HSE06 ΔSCF on r2SCAN+rVV10 geometries gives a C atom (bonded to O and Co, and to O of the surface; one of 2 alike) of intact adsorbed CoCp(CO)2 on pristine monoclinic HfO2(001) (0.95 nm⁻² coverage) (remark: its lab check passed, but had no case like this; the surface is metastable, as it has a lower form; a bond of the surface opens; less sure, as electrons probably drifted into a level that the hole pulls down) a binding energy Eb of the carbon 1s level with respect to the vacuum level of the surface without adsorbates (calibrated to one measured line) of 292.91 eV.
PBEsol ΔSCF on r2SCAN+rVV10 geometries predicts that a C atom (in C6H15O3Ti; bonded to 3 H and C; one of 4 alike) of the adsorbed product of the step O-Ti(OiPr)3* + H2O → O-Ti(OH)(OiPr)2* + iPrOH (earlier: Ti(OiPr)4 binds at O-H and loses OiPr as iPrOH) on amorphous Ta2O5 with 4.7 OH per nm² (coverage 0.79 per nm²) (remark: its lab check passed, but had no case like this; one small patch, and a learned potential made the glass; the surface is metastable, as it has a lower form; the product may have lower forms) has a binding energy Eb of the carbon 1s level with respect to the vacuum level of the surface without adsorbates (calibrated to one measured line) of 289.17 eV.
HSE06 ΔSCF on r2SCAN+rVV10 geometries predicts that a C atom (in C2H6In; bonded to 3 H and In; one of 2 alike) of the adsorbed product of the step O-H* + InMe3 → O-InMe2* + CH4 on wurtzite ZnO(10-10) hydroxylated to 3.0 terminal and 3.0 bridging OH plus 3.0 adsorbed H2O per nm² (0.75 nm⁻² coverage) (remark: its lab check passed, but had no case like this; the product may have lower forms) has a binding energy Eb of the carbon 1s level with respect to the vacuum level of the surface without adsorbates (calibrated to one measured line) of 288.77 eV.
PBEsol ΔSCF on r2SCAN+rVV10 geometries predicts that a C atom (in CO; bonded to O, and to Ge of the surface) of reacted W(CO)6 (split into C5O5W (on Ge) and CO (on Ge)) on adsorbate-free Ge(100) with buckled Ge-Ge dimers in a p(2×2) arrangement (0.78 nm⁻² coverage) (remark: its lab check passed, but had no case like this; other products may be lower; less sure, as electrons probably drifted into a level that the hole pulls down) has a binding energy Eb of the carbon 1s level with respect to the vacuum level of the surface without adsorbates (calibrated to one measured line) of 291.23 eV.
HSE06 ΔSCF on r2SCAN+rVV10 geometries gives a C atom (in C5H2F6O2; bonded to H and 2 C) of reacted hexafluoroacetylacetone (enol) (inserted into a surface Si-Si bond) on dimerized Si(100) (2×1) with a monolayer of F, one on each dimer atom (0.85 nm⁻² coverage) (remark: its lab check passed, but had no case like this; other products may be lower) a binding energy Eb of the carbon 1s level with respect to the vacuum level of the surface without adsorbates (calibrated to one measured line) of 290.46 eV.
HSE06 ΔSCF on r2SCAN+rVV10 geometries gives a C atom (in C4H10GaO3; bonded to 3 H and C) of the adsorbed product of the step O-GaEt2* + O3 → O-GaEt(CH2CH2-OOOH)* (earlier: GaEt3 binds at O-H and loses Et as C2H6) on α-cristobalite SiO2(101) with 4.9 single silanols per nm² (coverage 0.61 per nm²) (remark: its lab check passed, but had no case like this; the product may have lower forms) a binding energy Eb of the carbon 1s level with respect to the vacuum level of the surface without adsorbates (calibrated to one measured line) of 290.21 eV.
PBEsol ΔSCF on r2SCAN+rVV10 geometries predicts that a C atom (in C6H18N3Si; bonded to 3 H and N; one of 6 alike) of the adsorbed product of the step N-H* + SiH(NMe2)3 → N-Si(NMe2)3* + H2 on β-Si3N4(0001) with 6.0 NH2 and 6.0 NH per nm² (coverage 0.67 per nm²) (remark: its lab check passed, but had no case like this; the product may have lower forms) has a binding energy Eb of the carbon 1s level with respect to the vacuum level of the surface without adsorbates (calibrated to one measured line) of 289.99 eV.
r2SCAN ΔSCF on r2SCAN+rVV10 geometries gives a C atom (bonded to 3 H and N; one of 4 alike) of intact adsorbed SiH2(NMe2)2 on clean α-Al2O3(0001) surface (0.73 nm⁻² coverage) (remark: its lab check passed, but had no case like this; partly dissociated, with a bond stretched by over 18%; a bond of the surface opens) a binding energy Eb of the carbon 1s level with respect to the vacuum level of the surface without adsorbates (calibrated to one measured line) of 290.73 eV.
r2SCAN ΔSCF on r2SCAN+rVV10 geometries predicts that a C atom (bonded to 3 H and O; one of 3 alike) of intact adsorbed Si(nPr)(OMe)3 on (-111)-oriented monoclinic ZrO2 after surface hydroxylation (4.5 × 10¹⁴ OH/cm² in bridging sites) (0.75 nm⁻² coverage) (remark: its lab check passed, but had no case like this; a bond of the surface opens) has a binding energy Eb of the carbon 1s level with respect to the vacuum level of the surface without adsorbates (calibrated to one measured line) of 291.70 eV.
RPBE ΔSCF on r2SCAN+rVV10 geometries predicts that a C atom (in C14H18Ru; bonded to H and 2 C, and to Ru of the surface; C-C 1.43 to 1.47 Å, C-surface Ru 2.19 Å) of reacted Ru(EtCp)2 (rearranged) on pristine ruthenium (0001) substrate (0.99 nm⁻² coverage) (remark: its lab check passed, but had no case like this; other products may be lower) has a C 1s binding energy (referenced to the Fermi level, calibrated to one measured line) of 283.73 eV.